Formula  Case  Method  Remark  Nickel solute magnetic moment [μB]
Ni solute at the Σ9 (221)[1-10] STGB in fcc Rh  substitutional solute on the Rh site, 4.62 atoms nm⁻²  PBEsol  the functionals differ on the solute's moment  0.00